transition-state theory on PBEsol predicts that an isolated Ir adatom at an Ni-alloyed B-type step edge on Ir(111) (Ni in alternate edge sites) (remark: the same calculation in r2SCAN+rVV10 missed its lab check on barriers; the adatom is metastable, as it's lower once it enters or rearranges the surface; the added element's arrangement is assumed; the prefactor is assumed, and may be tenfold off) has a per-path rate constant for interlayer exchange down the step at 25 °C of 250000 s⁻¹, a per-path rate constant for interlayer exchange down the step at 100 °C of 6.4e+06 s⁻¹, a per-path rate constant for interlayer exchange down the step at 250 °C of 2.6e+08 s⁻¹ and a per-path rate constant for interlayer exchange down the step at 400 °C of 2e+09 s⁻¹.

transition-state theory on r2SCAN+rVV10 predicts that a single Cu adatom at a B step (with a triangular microfacet), with Ag in every second site of its edge, of Cu(111) (remark: this method missed its lab check on barriers; the adatom is metastable, as it's lower once it enters or rearranges the surface; the added element's arrangement is assumed; the prefactor is assumed, and may be tenfold off) has a per-path rate constant for interlayer exchange down the step at 25 °C of 3.2e+10 s⁻¹ and a per-path rate constant for interlayer exchange down the step at 100 °C of 7.3e+10 s⁻¹.

transition-state theory on r2SCAN+rVV10 with PBEsol's prefactor predicts that an isolated Rh adatom at an Sb-alloyed B-type step edge on Rh(111) (Sb in alternate edge sites) (remark: this method missed its lab check on barriers; the adatom is metastable, as it's lower once it enters or rearranges the surface; the slab's magnetism may be an artefact; the added element's arrangement is assumed; the prefactor is assumed, and may be tenfold off) has a per-path rate constant for interlayer exchange down the step at 25 °C of 65 s⁻¹, a per-path rate constant for interlayer exchange down the step at 100 °C of 8400 s⁻¹, a per-path rate constant for interlayer exchange down the step at 250 °C of 2.1e+06 s⁻¹ and a per-path rate constant for interlayer exchange down the step at 400 °C of 4.6e+07 s⁻¹.

transition-state theory on RPBE with r2SCAN+rVV10's prefactor predicts that an Al monomer at a B step, the kind with triangular microfacets, on Al(111) (remark: the same calculation in r2SCAN+rVV10 missed its lab check on barriers; the prefactor is assumed, and may be tenfold off; only a scale, as the barrier is under 3 kT) has a per-path rate constant for interlayer exchange down the step at 25 °C of 3.7e+11 s⁻¹, a per-path rate constant for interlayer exchange down the step at 100 °C of 5.9e+11 s⁻¹, a per-path rate constant for interlayer exchange down the step at 250 °C of 9.9e+11 s⁻¹ and a per-path rate constant for interlayer exchange down the step at 400 °C of 1.3e+12 s⁻¹.

transition-state theory on RPBE with r2SCAN+rVV10's prefactor gives an Mo adatom at a close-packed step on Mo(110) with Al at alternate step-edge sites (remark: the same calculation in r2SCAN+rVV10 missed its lab check on barriers; the adatom is metastable, as it's lower once it enters or rearranges the surface; the added element's arrangement is assumed; the prefactor is assumed, and may be tenfold off) a per-path rate constant for interlayer exchange down the step at 25 °C of 17 s⁻¹, a per-path rate constant for interlayer exchange down the step at 100 °C of 2800 s⁻¹, a per-path rate constant for interlayer exchange down the step at 250 °C of 960000 s⁻¹ and a per-path rate constant for interlayer exchange down the step at 400 °C of 2.4e+07 s⁻¹.

transition-state theory on r2SCAN+rVV10 with RPBE's prefactor gives a single Ru adatom at a B step (with a triangular microfacet) of fcc Co(111) (remark: this method missed its lab check on barriers; the prefactor is assumed, and may be tenfold off) a per-path rate constant for interlayer exchange down the step at 25 °C of 4.9e+09 s⁻¹, a per-path rate constant for interlayer exchange down the step at 100 °C of 1.6e+10 s⁻¹ and a per-path rate constant for interlayer exchange down the step at 250 °C of 6.5e+10 s⁻¹.

transition-state theory on PBEsol gives Rh/Ru(0001) (single adatom, B step, triangular microfacet) (remark: the same calculation in r2SCAN+rVV10 missed its lab check on barriers; the prefactor is assumed, and may be tenfold off) a per-path rate constant for interlayer exchange down the step at 25 °C of 0.19 s⁻¹, a per-path rate constant for interlayer exchange down the step at 100 °C of 88 s⁻¹, a per-path rate constant for interlayer exchange down the step at 250 °C of 97000 s⁻¹ and a per-path rate constant for interlayer exchange down the step at 400 °C of 4.7e+06 s⁻¹.